First-principles data

Calculations on pentakis(dimethylamido)tantalum adsorbed on a full inhibitor layer of bis(dimethylamino)dimethylsilane (bound by SiMe2(NMe2)2 + H* → SiC4H12N* + C2H7N; 0.7 per nm²) on methylated amorphous SiO$_{2}$ with 2.8 Si-CH$_{3}$/nm² and 1.4 OH/nm² (model of SiOCH) (supercell area 1.45 nm², p$_{gas}$ = 10 Pa) with transition-state theory on ωB97M-V//r2SCAN+rVV10 (remark: not checked against measurements; one patch of a glass that a learned potential made; the slab may have a lower form; with estimated vibrations) yield a log10 θ$_{eq}$ of the intact molecule at 250 °C, neglecting reactions of -8.5.